Simulation summary

compound  space group  case  functional  remark  result
Ge-doped polar orthorhombic Hf0.5Zr0.5O2 (Pca2₁) with Ge on 6.25% of cation sites  -  (111) film with ε_xx = ε_yy = +1% in the film plane, one quasirandom Hf15Zr15Ge2O64 supercell, monodomain, index 1 for the long axis, index 3 for the polarization direction relative to fluorite  r²SCAN  not checked against measurements  piezoelectric strain coefficient d33,f of a clamped thin film, normal to the film plane -3.74 pm/V
Si(CH3)2(ads) → SiCH3(ads) + CH3(ads) on W(110)  -  -  harmonic transition-state theory on r2SCAN+rVV10//rev-vdW-DF2  the same calculation in rev-vdW-DF2 missed its lab check on barriers  log10 k_fwd (s⁻¹) at 200 °C 11.1; log10 k_fwd (s⁻¹) at 300 °C 11.4; log10 k_fwd (s⁻¹) at 400 °C 11.6; log10 of the site-normalized backward rate constant in s⁻¹ at unit coverages, 300 °C 0.5
(Ta, N)-codoped TiO2 in the α-PbO2 structure (2 Ta_Ti + 2 N_O in 8 f.u.)  -  lowest-energy configuration found, zero stress  r2SCAN+rVV10  this method missed its lab check; these methods wrongly put other TiO2 phases below rutile; the α-PbO2-type cell's phonons weren't tested  total energy with respect to the rutile phase -29.0 meV per formula unit
α-cristobalite SiO2(101) with 4.9 single silanols per nm²  -  etch step (*O)2(*S)SiF + H2O(g) → (*O)(*S)SiF(OH) + *OH (H2O breaking the Si-O back bond; S in place of one of the site's O neighbours), 1.63 nm² cell  ωB97M-V//r2SCAN+rVV10 with a CCSD(T) cluster correction  not checked against measurements  adsorption energy before reaction (negative if bound) -0.61 eV; ΔE_rxn (separated reactants → product) 0.43 eV
CFO* dissociation to CO* + F* at the (211) surface of iridium  -  -  rev-vdW-DF2  not checked against measurements  energy change of the surface reaction, each species adsorbed on its own -1.00 eV
zincblende gallium arsenide  -  Ga-site Pt, total magnetic moment 1 μB for q = 0 and 0 μB for q = -1  DD-r2SCAN  the spin is unsure; a lower electronic state was found; from an extrapolated curve; such barriers missed their lab check, and real ones can be far lower  classical thermal barrier for hole capture from the 1D configuration-coordinate model, starting charge state -1 0.49 eV
a-InGaO (In:Ga = 2:1)  -  In atom (bonded to 5 O; 3.85 Å from the defect) at interstitial H (charge +1; as a hydroxyl; nearest metals In at 2.4 Å, In at 2.6 Å, In at 2.7 Å, In at 2.7 Å and Ga at 2.9 Å)  r²SCAN  not checked against measurements; a learned potential made the glass; without the cell's charged background, about 0.2 eV higher per unit of positive charge; with the core hole its sign may differ  initial-state ΔBE(In 1s) vs. the In mean in the defect-free film 0.45 eV; In 1s binding energy shift in the initial-state approximation, relative to the same atom without the defect 0.00 eV
rhombohedral indium gallium zinc oxide  R3m  Zn-site La, ordered host, defect charge +1, defect density 1E20/cm³, carrier scattering of phonons omitted, direction-averaged  r2SCAN + T-matrix and Boltzmann transport  this method missed its lab check on dopants that give free carriers; the defect's scattering is probably a little low; the real, disordered material conducts heat much less well; probably a little high, from the phonon mesh  lattice thermal conductivity reduction at 300 K 42 %; additional thermal resistivity at 300 K 30 m K/kW
e + MgH2 → H + MgH+ + 2e (dissociative ionization, gas phase)  -  -  ωB97M-V//ωB97X-D3(BJ)  not checked against measurements  0 K thermochemical threshold energy 9.92 eV
Si–N scission reaction between F⁻ and a water-solvated silicon nitride cluster (Si(NH2)2F-NHSiH3)  -  with 6 extra explicit water molecules and 1 M etchant, via an associative route  LC-ωPBE-D3(BJ)/SMD//B3LYP-D4  this method missed its lab check  ΔG(INT7) vs. separated reactants (adduct, 25 °C) 23.7 kJ/mol; Gibbs energy of the eighth transition state relative to the separated reactants (H transfer, 25 °C) 24.8 kJ/mol; Gibbs energy of the eighth intermediate relative to the separated reactants (adduct, 25 °C) 27.2 kJ/mol; relative free energy of the product complex (PC) at 25 °C, with the sum of the isolated reactants set to zero -22.1 kJ/mol
gas-phase dissociation CoMe(CO)3 → Co(CO)3 + CH3  -  -  r2SCAN-D4//ωB97X-D3(BJ)  not checked against measurements; the double hybrid and the other functionals disagree; a ground state's spin is unsure  ΔE_diss(0 K) 1.68 eV
gaseous Al(O2CH)2  -  name: bis(formato)aluminium  binary-encounter-Bethe (BEB) theory on Hartree-Fock orbitals with an ωB97M-V threshold  not checked against measurements  electron-impact total ionization cross section (TICS) at 50 eV 9.54 Å²; electron-impact total ionization cross section (TICS) at 70 eV 10.6 Å²; electron-impact total ionization cross section (TICS) at 100 eV 10.8 Å²; electron-impact total ionization cross section (TICS) at 200 eV 9.22 Å²; electron-impact total ionization cross section (TICS) at 500 eV 5.73 Å²; electron-impact total ionization cross section (TICS) at 1000 eV 3.56 Å²
pristine GaN(10-10)  -  C atom (in C2H5S; bonded to 3 H and C) of reacted EtSH (split into C2H5S (on Ga) and H (on N)), coverage = 1.01/nm2  r2SCAN ΔSCF on r2SCAN+rVV10 geometries  not checked against measurements; other products may be lower  C 1s core-level shift vs. C bonded to 3 H and C in gaseous EtSH -1.35 eV; initial-state part of the C 1s shift (relative to C bonded to 3 H and C in gaseous EtSH) 0.35 eV; final-state (screening) part of the C 1s shift (relative to C bonded to 3 H and C in gaseous EtSH) -1.70 eV
β-Si3N4(0001) (NH2: 6.0 nm⁻², NH: 6.0 nm⁻²)  -  etch step (*N)2(*NH)Ge(NH2) + HF(g) → (*N)2(*NH)GeF + NH3(g) (HF replacing NH2; Ge in place of the reacting Si atom), 1.50 nm² surface cell  HSE06-D3(BJ)//r2SCAN+rVV10 with a ωB97M-V cluster correction  r2SCAN+rVV10 missed its lab check on barriers; a higher saddle may lie on the way; the saddle covers only a later part of the step  E_act (adsorbed reactants → TS) 0.97 eV; relative TS energy (separated reactants = 0) 0.29 eV
the aqueous cleavage of the Ga-O bond of Ga(OH)2(H2O)-OGa(OH)2(H2O) (a cluster model of Ga2O3) by HF2⁻ with NH4⁺  -  3 further explicit waters, etchant at 1 mol/L, its parts already together, a path on which the metal first binds the new group  LC-ωPBE-D3(BJ)/SMD//B3LYP-D4  this method missed its lab check; the metal has fewer neighbors than in many solids, so may react far more easily than its film; the metal may hold too few waters; ωB97M-V's barriers on metals are below measured ones; forms with a further bridge, which can be much lower, were left out  ΔG‡ at 25 °C (maximum rise in G from the reactants or any prior minimum) 26.1 kJ/mol; log10 of the reaction rate per bond in 1/s from the Eyring equation at 25 °C with the preassociated etchant complex at 1 M 8.2
zincblende indium arsenide  -  Ta in an interstitial position, under the most favourable growth conditions for the dopant, Δμ_Ta = -0.6 eV relative to the elemental phase  r2SCAN+rVV10 with HSE06 band edges  a lower state may be missing; an unsure finite-size correction; not checked against measurements  defect formation energy of the +4 charge state for E_F at the valence band edge 2.52 eV; defect formation energy at mid-gap 3.38 eV